Calculated properties

When lime (calcia) is calculated with G0W0 with the Bethe-Salpeter equation (from r2SCAN), the lowest zero-momentum exciton energy EX (G0W0/BSE) is 6.34 eV and the calculated electron–hole binding energy counted in the optical gap E_opt is 0.56 eV.
We ran r2SCAN+rVV10 on thallous nitrate (Pnma) and found that its volume per atom is 14.9 A^3/atom.
When sodium aluminium hydride (Cmc21) (no spin) is calculated with r²SCAN, the calculated minimum direct band gap is 2.70 eV.
We ran GGA-PBE on Mn5B3 (I4/mcm) and found that its volume per atom is 8.9 A^3/atom.
We ran r²SCAN on Li2CdSi (F-43m) and found that its E_f is -0.23 eV atom⁻¹.
When NaLaRe2O6 (Pmn21) is calculated with r²SCAN, the volume per atom is 12.0 A^3/atom.
When chromium(III) arsenate (P21/c) is calculated with GGA-PBE, the net magnetization is 0.00 Bohr magnetons per atom.
When Ac2Cu2O5 (Pbam) is calculated with r²SCAN, the calculated bandgap energy is 0.80 eV.